First-principles data

Crystal & Space group & Method & Lowest zone-centre optic mode frequency (negative when imaginary) [1/cm] \\
\hline
Li3AcAs2 & P-3m1 & PBEsol & 93.44 \\